Task: estimate the SevenNet-0 (machine-learned potential) result for mercury magnesium telluride (HgMg7Te8) (Pm) (remark: without LO-TO splitting).
Answer: highest optical phonon frequency at Γ 259 cm⁻¹

Q: What does GGA-PBEsol give for Cs2Ge2Cl3Br3 (Cm) (remark: without LO-TO splitting)?
A: The highest optical phonon frequency at Γ is 246 cm⁻¹.

Task: estimate the GGA-PBE result for Ge2SnTiO6 (Amm2) (remark: without LO-TO splitting).
Answer: highest optical phonon frequency at Γ 713 cm⁻¹

Task: estimate the GGA-PBE result for cubic CsO4Cl (+1.2% (111) biaxial strain) (remark: without LO-TO splitting).
Answer: highest optical phonon frequency at Γ 1017 cm⁻¹